Calculated properties

| Crystal | Symmetry | System | Functional | Result |
|---|---|---|---|---|
| Ta4Al3Ru | Im-3m | - | PBEsol | volume per atom 16.0 Å³/atom |
| ordered Mo₀.₂₅W₀.₇₅ | P2/m | on the lattice of TaW3 | PBE | near-Fermi-level density of states (DOS, window half-width ≈ 0.2 eV) 0.492 states/eV per atom; mean magnitude of the group velocity on the Fermi surface 7.079 10⁵ m/s |